DFT results

At the DD-PBE0 on HSE06 geometries level, Pt on a lattice site adjacent to an O interstitial defect in elemental silicon (Si) (charge +1, spin 1/2, about Cs symmetry, nucleus: Si with 4 Si at 2.35 to 2.37 Å, 6.03 Å from the atom with the most spin, mean of 2 alike) (remark: probably depends on the cell's size; the isotropic part lacks core polarization) shows a ²⁹Si isotropic hyperfine coupling constant of -6.92 MHz and a ²⁹Si dipolar hyperfine coupling T (A∥ = a_iso + 2T) of -2.68 MHz.